Al₃O₅ [P1̄]
functional: DFT (r2SCAN)
volume: 10.0 Å³ per atom

In₄Au₂HgTe₈ [P4̄2m]
functional: DFT (r2SCAN)
formation energy: -0.37 eV per atom

TeF6 [Pnma]
functional: diffusion Monte Carlo on cohesion (with LDA's fixed nodes)
cohesive energy by diffusion Monte Carlo: 2.97 eV per atom

NiCo [P6̄m2], spins: c
functional: r²SCAN with spin-orbit coupling
distance between the Fermi level and the nearest Weyl or Dirac point by r2SCAN: 0.37 eV

Mn₃TiHfSi [R3m]
functional: DFT (r2SCAN)
shear modulus: 104 GPa
Young's modulus: 236 GPa

Co₂MgLa [Pmma], double counting: fixed, bands: pbesol, kelvin: 600
functional: PBEsol+DMFT at 600 K with a fixed double counting
magnetic ions' share of the states at the poorer edge of the gap by DMFT, taken as 0 if there is no gap or a wide band sets it: 0.00 %

VLiSiO₄ [P4₁22]
functional: r²SCAN+U
theoretical band gap: 1.50 eV

Fe₃BiO₆ [P2₁2₁2₁]
functional: r²SCAN+U+rVV10
magnetic moment: 0.00 μB per atom

MoSr₂OS₃ [Immm]
functional: DFT (r2SCAN)
formation energy: -1.95 eV per atom

Pt₃MgO₆ [Cmmm]
functional: DFT (r2SCAN)
density: 10.46 g/cm³
energy above competing phases: -40 meV/atom
cohesive energy: 4.69 eV/atom

ScMoO2 [P63/mmc]
functional: DFT (r2SCAN)
volume: 13.3 Å³ per atom

Ti₂ZrO₅ [C2/m]
functional: r²SCAN+U
volume: 12.3 Å³ per atom